Calculated properties

| Compound | Space group | Case | Method | Remark | Electron effective mass [m₀] |
|---|---|---|---|---|---|
| Li$_{4}$Zn$_{4}$AsP$_{3}$ | P$\bar{4}$3m | - | RPBE | - | 0.14 |
| ScAlIn2O6 | Cm | - | LDA | - | 0.31 |
| AlIn$_{5}$P$_{2}$As$_{3}$Sb | Cm | - | r²SCAN | doubtful: the gap is so narrow that the bands may be inverted | 0.04 |
| Y$_{2}$Sc$_{3}$Al$_{2}$InN$_{8}$ | Pmm2 | - | GGA-PBE | - | 0.33 |
| BiSbSe$_{2}$Te | R$\bar{3}$m | two-dimensional crystal, N = 3 layers | PBE+D3(BJ) | - | 0.09 |
| AuCuO$_{4}$F$_{2}$ | C2 | - | r2SCAN+D3(BJ) | - | 0.97 |
| InGa2Al2As5 | Imm2 | - | RPBE | - | 0.08 |
| BiInSe$_{3}$ | R3m | two-dimensional crystal, 1 layer thick | PBE+D3(BJ) | - | 0.14 |